## amorphous In-Ga-Zn oxide (In:Ga:Zn = 4:2:3), Zn atom (bonded to 4 O; 2.30 Å from the defect) at interstitial H (charge -1; as H on metal; nearest metals In at 1.8 Å, Zn at 2.3 Å, In at 2.8 Å, Zn at 3.0 Å and Zn at 3.1 Å)
HSE06 on r²SCAN geometries results
remark: such values missed their lab check; a learned potential made the glass; usually not the lowest form at this charge
zinc-67 quadrupolar coupling C_Q: -33.8 MHz

## amorphous InGaZnO4 generated with a cooling rate of 3 K/ps, Zn atom (bonded to 3 O; to 4 O without the defect; 2.89 Å from the defect) at interstitial H (charge -1; as a hydroxyl; nearest metals Zn at 2.3 Å, Zn at 2.6 Å, Zn at 2.6 Å, In at 2.7 Å and Zn at 2.9 Å)
DFT-r2SCAN results
remark: such values missed their lab check; a learned potential made the glass; metals trap two of the electrons, and in HSE06 such forms are almost never as stable as charge +1; includes a lasting rearrangement of the glass
zinc-67 quadrupolar coupling C_Q: 7.7 MHz
quadrupolar asymmetry: 0.82

## non-crystalline In–Ga–Zn oxide with [In]:[Ga]:[Zn] = 3:1:2, Zn atom (bonded to 4 O; 2.28 Å from the defect) at an O vacancy (charge 0; the missing O was bonded to 2 In and 2 Zn; nearest metals Zn at 1.7 Å, In at 2.0 Å, Zn at 2.3 Å, In at 2.5 Å and In at 3.2 Å)
LAK on r²SCAN geometries results
remark: such values missed their lab check; a learned potential made the glass; it may ionize in a larger cell
zinc-67 quadrupolar coupling C_Q: 27.5 MHz

## amorphous In-Zn oxide (In:Zn = 1:3), Zn atom (bonded to 4 O at 1.91 to 2.04 Å), defect-free, quenched sample 4
LAK on r²SCAN geometries results
remark: such values missed their lab check; a learned potential made the glass
zinc-67 quadrupolar coupling C_Q: -15.4 MHz

## amorphous In-Ga-Zn oxide (In:Ga:Zn = 2:1:2), Zn atom (bonded to 4 O at 1.92 to 2.06 Å), defect-free, quenched sample 4
HSE06 on r²SCAN geometries results
remark: such values missed their lab check; a learned potential made the glass; the sign means little, as η is near 1
zinc-67 quadrupolar coupling C_Q: 12.4 MHz

## amorphous In-Ga-Zn oxide (In:Ga:Zn = 2:3:1), Zn atom (bonded to 4 O at 1.92 to 2.24 Å), defect-free, quenched sample 2
DFT-r2SCAN results
remark: such values missed their lab check; a learned potential made the glass
zinc-67 quadrupolar coupling C_Q: 29.0 MHz
quadrupolar asymmetry: 0.53

## non-crystalline In–Ga–Zn oxide with [In]:[Ga]:[Zn] = 1:1:4, Zn atom (bonded to 5 O at 1.96 to 2.12 Å), defect-free, quenched sample 1
LAK on r²SCAN geometries results
remark: such values missed their lab check; a learned potential made the glass
zinc-67 quadrupolar coupling C_Q: -20.9 MHz

## non-crystalline In–Ga–Zn oxide with [In]:[Ga]:[Zn] = 4:1:1, Zn atom (bonded to 4 O; to 5 O without the defect; 2.74 Å from the defect) at an O vacancy (charge +2; the missing O was bonded to 2 In, 1 Ga and 1 Zn; nearest metals Ga at 2.3 Å, In at 2.3 Å, In at 2.5 Å, Zn at 2.7 Å and In at 3.6 Å)
DFT-r2SCAN results
remark: such values missed their lab check; a learned potential made the glass; includes a lasting rearrangement of the glass
zinc-67 quadrupolar coupling C_Q: 26.5 MHz
quadrupolar asymmetry: 0.61

## amorphous indium zinc oxide with an atomic In:Zn ratio of 1:2, Zn atom (bonded to 5 O; 3.78 Å from the defect) at an O vacancy (charge +2; the missing O was bonded to 3 In and 2 Zn; nearest metals Zn at 2.2 Å, In at 2.4 Å, In at 2.4 Å, Zn at 2.4 Å and In at 2.6 Å)
HSE06 on r²SCAN geometries results
remark: such values missed their lab check; a learned potential made the glass
zinc-67 quadrupolar coupling C_Q: -31.0 MHz

## non-crystalline In–Ga–Zn oxide with [In]:[Ga]:[Zn] = 2:2:1, Zn atom (bonded to 4 O; 2.75 Å from the defect) at interstitial H (charge -1; as H on metal; nearest metals Ga at 1.7 Å, Zn at 1.8 Å, Zn at 2.7 Å, Ga at 3.0 Å and Ga at 3.1 Å)
HSE06 on r²SCAN geometries results
remark: such values missed their lab check; a learned potential made the glass; usually not the lowest form at this charge; the sign means little, as η is near 1
zinc-67 quadrupolar coupling C_Q: -16.4 MHz

## non-crystalline In–Ga–Zn oxide with [In]:[Ga]:[Zn] = 1:3:2, Zn atom (bonded to 4 O; 2.84 Å from the defect) at interstitial H (charge -1; as a hydroxyl; nearest metals Zn at 2.4 Å, Zn at 2.5 Å, Zn at 2.8 Å, In at 2.9 Å and Ga at 2.9 Å)
HSE06 on r²SCAN geometries results
remark: such values missed their lab check; a learned potential made the glass; metals trap two of the electrons, and in HSE06 such forms are almost never as stable as charge +1
zinc-67 quadrupolar coupling C_Q: 13.5 MHz

## amorphous In-Ga-Zn oxide (In:Ga:Zn = 5:1:6), Zn atom (bonded to 4 O at 1.92 to 2.01 Å), defect-free, quenched sample 3
DFT-r2SCAN results
remark: such values missed their lab check; a learned potential made the glass
zinc-67 quadrupolar coupling C_Q: 16.6 MHz
quadrupolar asymmetry: 0.86

## non-crystalline In–Ga–Zn oxide with [In]:[Ga]:[Zn] = 1:3:6, Zn atom (bonded to 4 O; 3.62 Å from the defect) at interstitial H (charge +1; as a hydroxyl; nearest metals Ga at 2.4 Å, Zn at 2.4 Å, Ga at 2.6 Å, In at 2.9 Å and Ga at 3.1 Å)
DFT-r2SCAN results
remark: such values missed their lab check; a learned potential made the glass
zinc-67 quadrupolar coupling C_Q: 29.2 MHz
quadrupolar asymmetry: 0.66

## amorphous gallium zinc oxide with an atomic Ga:Zn ratio of 1:2, Zn atom (bonded to 4 O at 1.88 to 2.24 Å), defect-free, quenched sample 1
LAK on r²SCAN geometries results
remark: such values missed their lab check; a learned potential made the glass
zinc-67 quadrupolar coupling C_Q: 32.0 MHz

## amorphous gallium zinc oxide with an atomic Ga:Zn ratio of 1:1, Zn atom (bonded to 4 O at 1.95 to 2.11 Å), defect-free, quenched sample 2
HSE06 on r²SCAN geometries results
remark: such values missed their lab check; a learned potential made the glass
zinc-67 quadrupolar coupling C_Q: -23.4 MHz

## non-crystalline In–Ga–Zn oxide with [In]:[Ga]:[Zn] = 3:2:1, Zn atom (bonded to 5 O at 1.93 to 2.21 Å), defect-free, quenched sample 1
r²SCAN with semicore states results
remark: such values missed their lab check; a learned potential made the glass
zinc-67 quadrupolar coupling C_Q: -16.2 MHz

## non-crystalline In–Ga–Zn oxide with [In]:[Ga]:[Zn] = 1:1:2, Zn atom (bonded to 4 O; 3.58 Å from the defect) at an O vacancy (charge +2; the missing O was bonded to 1 In, 1 Ga and 2 Zn; nearest metals Zn at 1.7 Å, In at 2.3 Å, Ga at 2.5 Å, Zn at 3.1 Å and Zn at 3.3 Å)
HSE06 on r²SCAN geometries results
remark: such values missed their lab check; a learned potential made the glass; includes a lasting rearrangement of the glass
zinc-67 quadrupolar coupling C_Q: 24.6 MHz

## amorphous indium zinc oxide with an atomic In:Zn ratio of 1:1, Zn atom (bonded to 4 O; 3.44 Å from the defect) at an O vacancy (charge 0; the missing O was bonded to 2 In and 1 Zn; nearest metals In at 1.7 Å, Zn at 1.7 Å, In at 1.8 Å, Zn at 3.4 Å and Zn at 3.5 Å)
DFT-r2SCAN results
remark: such values missed their lab check; a learned potential made the glass
zinc-67 quadrupolar coupling C_Q: 20.7 MHz
quadrupolar asymmetry: 0.89

## amorphous Ga-Zn oxide (Ga:Zn = 2:1), Zn atom (bonded to 4 O at 1.99 to 2.04 Å), defect-free, quenched sample 1
HSE06 on r²SCAN geometries results
remark: such values missed their lab check; a learned potential made the glass
zinc-67 quadrupolar coupling C_Q: -9.9 MHz

## non-crystalline In–Ga–Zn oxide with [In]:[Ga]:[Zn] = 2:1:1, Zn atom (bonded to 5 O; 2.74 Å from the defect) at an O vacancy (charge 0; the missing O was bonded to 2 In and 1 Ga; nearest metals Ga at 1.6 Å, In at 1.9 Å, In at 2.6 Å, Zn at 2.7 Å and Zn at 2.9 Å)
LAK on r²SCAN geometries results
remark: such values missed their lab check; a learned potential made the glass
zinc-67 quadrupolar coupling C_Q: 9.1 MHz

## amorphous indium zinc oxide with an atomic In:Zn ratio of 1:5, Zn atom (bonded to 4 O at 1.88 to 2.08 Å) (the lower in coupling of 2 such), defect-free, quenched sample 1
LAK on r²SCAN geometries results
remark: such values missed their lab check; a learned potential made the glass
zinc-67 quadrupolar coupling C_Q: -30.3 MHz

## non-crystalline In–Ga–Zn oxide with [In]:[Ga]:[Zn] = 5:1:3, Zn atom (with a share of the trapped electrons; neighbours O at 1.93, 2.13 and 2.35 Å; nearest metal In at 2.79 Å; 1.62 Å from the defect) at an O vacancy (charge 0; the missing O was bonded to 3 In and 1 Zn; nearest metals Zn at 1.6 Å, In at 2.0 Å, In at 2.2 Å, In at 2.4 Å and In at 3.6 Å)
DFT-r2SCAN results
remark: such values missed their lab check; a learned potential made the glass; it may ionize in a larger cell; the sign means little, as η is near 1
zinc-67 quadrupolar coupling C_Q: -27.2 MHz
quadrupolar asymmetry: 0.96